Simulation summary

Task: estimate the r2SCAN result for an O vacancy decorated with NH near the interface of amorphous HfO2 on amorphous InGa3Zn2O8 (0.2 Å into the a-HfO2 from interface 1) (remark: one site in one model; one charge is only metastable; the glass itself may hold the carrier; the passivant doesn't stay bonded at the defect; includes a wider rearrangement of the stack; the same calculation in HSE06 missed its lab check).
Answer: transition level above valence band of amorphous InGa3Zn2O8 (+4/+3) 1.81 eV, transition level above valence band of amorphous InGa3Zn2O8 (+3/+2) 1.90 eV and transition level above valence band of amorphous InGa3Zn2O8 (+2/+1) 2.20 eV